Q: What does r2SCAN+U give for rhombohedral C2NaNiO6 in #148?
A: The average Bader charge of Na is 0.90 e, the average Bader charge of Ni is 1.49 e, the average Bader charge of C is 2.41 e and the average Bader charge of O is -1.20 e.

Q: What does r²SCAN give for Ba5Eu8Zn4O21 in I4/m?
A: The average Bader charge of Ba is 1.54 e, the average Bader charge of Eu is 2.01 e, the average Bader charge of Zn is 1.24 e and the average Bader charge of O is -1.37 e.

Q: What does r2SCAN+rVV10 give for triclinic C20H36NiS8 in #2?
A: The average Bader charge of Ni is 0.56 e, the average Bader charge of C is -0.08 e, the average Bader charge of H is 0.02 e and the average Bader charge of S is 0.07 e.

Task: estimate the r²SCAN result for orthorhombic Zr3Mn intermetallic in #63.
Answer: average Bader charge of Zr 0.47 e and average Bader charge of Mn -1.40 e

Task: estimate the r²SCAN result for orthorhombic lanthanum rhodium silicide (LaRh2Si) in #63.
Answer: average Bader charge of La 1.56 e, average Bader charge of Rh -1.08 e and average Bader charge of Si 0.61 e

Q: What does r²SCAN give for orthorhombic Ca2Ga5Sn intermetallic in #63?
A: The average Bader charge of Ca is 1.38 e, the average Bader charge of Ga is -0.35 e and the average Bader charge of Sn is -0.99 e.

Task: estimate the r²SCAN result for tetragonal Sr2PdAg3Ga4 intermetallic in #115.
Answer: average Bader charge of Sr 1.42 e, average Bader charge of Pd -0.79 e, average Bader charge of Ag -0.67 e and average Bader charge of Ga -0.01 e

Task: estimate the r²SCAN result for orthorhombic Mg5Pd6Sn intermetallic in #65.
Answer: average Bader charge of Mg 1.59 e, average Bader charge of Pd -1.39 e and average Bader charge of Sn 0.37 e

Task: estimate the r2SCAN+rVV10 result for triclinic C16H11Cl3O5 in #2.
Answer: average Bader charge of C 0.25 e, average Bader charge of H 0.24 e, average Bader charge of O -1.21 e and average Bader charge of Cl -0.19 e

Task: estimate the r2SCAN+rVV10 result for monoclinic ruthenium palladium antimonide (RuPdSb6) in #12.
Answer: average Bader charge of Ru -0.50 e, average Bader charge of Pd -0.55 e and average Bader charge of Sb 0.18 e

Task: estimate the r²SCAN result for tetragonal Ta3Ru2 intermetallic in #123.
Answer: average Bader charge of Ta 0.81 e and average Bader charge of Ru -1.21 e

Q: What does r²SCAN give for orthorhombic Ca3MgZn intermetallic in #63?
A: The average Bader charge of Ca is 1.15 e, the average Bader charge of Mg is -1.43 e and the average Bader charge of Zn is -2.01 e.

Task: estimate the r²SCAN result for Hf2Ta2Ir in I4/mmm.
Answer: average Bader charge of Hf 1.30 e, average Bader charge of Ta -0.34 e and average Bader charge of Ir -1.93 e

Task: estimate the r²SCAN result for tetragonal Fe14ZnAl intermetallic in #123.
Answer: average Bader charge of Fe -0.09 e, average Bader charge of Zn -0.10 e and average Bader charge of Al 1.31 e

Q: What does r²SCAN give for Mg16ZnAl12 in Cm?
A: The average Bader charge of Mg is 1.39 e, the average Bader charge of Zn is -1.41 e and the average Bader charge of Al is -1.74 e.

Task: estimate the r2SCAN+rVV10 result for rhombohedral ordered MgBr0.5Cl1.5 in #166.
Answer: average Bader charge of Mg 1.73 e, average Bader charge of Br -0.83 e and average Bader charge of Cl -0.88 e